According to PBEsol, monoclinic Al1 Ga3 In1 Sb5 (Pm, monoclinic) has a ΔE_mix vs. R3m InGa₄Sb₅ and R3m InAl₄Sb₅ of 2.212 meV atom⁻¹. At the PBE+D3(BJ) level, In2Al5Ga3Sb10 (Pm) (remark: doubtful: it includes the strain energy of another functional's geometry) shows a ΔE_mix vs. R3m InGa₄Sb₅ and R3m InAl₄Sb₅ of 1.961 meV atom⁻¹.